First-principles data

hexagonal Sb2Te (space group P-3m1), Nb substituting for Sb (site 3 of 3), 1 in 24; rVV10; density of states within about 0.4 eV of the Fermi energy: 0.366 states/eV per atom
orthorhombic Au6Sn2BiSb3 (space group #38); PBEsol; density of states within about 0.4 eV of the Fermi energy: 0.424 states/eV per atom; polycrystalline shear modulus in the Voigt-Reuss-Hill approximation: 20.17 GPa; E_Hill: 56.29 GPa; highest phonon frequency at q = 0 for the cell used in the calculation: 142.4 cm⁻¹; mixing energy relative to Au3SnSb2 and Au3SnBi2 in the I4/mmm structure: 3.318 meV atom⁻¹; Poisson's ratio from the Hill-averaged bulk and shear moduli: 0.395
tetragonal Ta3Pd2 (space group #139), neutral vacant tantalum site (next to 5 Pd and 9 Ta), 25-atom host supercell; PBEsol; density of states within about 0.4 eV of the Fermi energy: 0.786 states/eV per atom
rock salt hafnium mononitride (space group #225), manganese-for-hafnium substitution, 12.5% Mn-doped; HSE06; density of states within about 0.4 eV of the Fermi energy: 0.228 states/eV per atom; spin polarization near EF: -9.07 %; cell spin magnetic moment: 4.312 Bohr magnetons; largest single-site spin moment (m_max): 4.251 Bohr magnetons
tetragonal indium bismuthide (space group #129), zirconium-for-indium substitution, substitution level 1/16; SOGGA; density of states within about 0.4 eV of the Fermi energy: 0.466 states/eV per atom
TaSnSe2 (space group P-6m2), Bi substituting for Sn, 1 in 9; OFR2; density of states within about 0.4 eV of the Fermi energy: 0.384 states/eV per atom
cubic LiNa2F4 (space group #227); r²SCAN+D3(BJ); density of states within about 0.4 eV of the Fermi energy: 1.780 states/eV per atom
rhombohedral SrMg2ScAu4 (space group #166), neutral vacant magnesium site, 32-atom host supercell; r²SCAN; density of states within about 0.4 eV of the Fermi energy: 0.529 states/eV per atom